| formula | symmetry | theory | reflectance (450 nm) [%] | reflectance (550 nm) [%] | reflectance (633 nm) [%] | reflectance (650 nm) [%] |
|---|---|---|---|---|---|---|
| Ti3Mn2Rh | P4/mmm | r2SCAN | 53 | 54 | 55 | 55 |
| Hf3Ni2Zn | P4/mmm | r2SCAN | 45 | 48 | 53 | 54 |
| Hf6ZrNb | Amm2 | r2SCAN | 52 | 57 | 60 | 61 |
| La2Cu3GaGe4 | P-4m2 | r2SCAN | 55 | 56 | 55 | 55 |
| Zr4Ti | Ibam | r2SCAN | 57 | 58 | 57 | 58 |
| CaGaSi | P63/mmc | r2SCAN | 45 | 44 | 36 | 35 |
| Sr2MgPt2Sn3 | Cm | r2SCAN | 47 | 48 | 49 | 49 |
| beta-YAl3 | R-3m | r2SCAN | 64 | 59 | 58 | 58 |
| TaW3 | R-3m | r2SCAN | 53 | 55 | 60 | 60 |
| Y3PbC | Pm-3m | r2SCAN | 38 | 45 | 46 | 46 |
| Sr3Au3Zn2 | Cmcm | r2SCAN | 58 | 62 | 62 | 62 |
| LaNiPd | P-6m2 | r2SCAN | 55 | 56 | 56 | 56 |
| PdPtCu2 | P4/mmm | r2SCAN | 57 | 62 | 62 | 63 |
| Y3RhGa5 | P-62m | r2SCAN | 54 | 54 | 53 | 53 |
| Ca3AuAl3 | C2/m | r2SCAN | 49 | 60 | 61 | 62 |
| Au2ZnSb | R-3m | r2SCAN | 78 | 79 | 78 | 78 |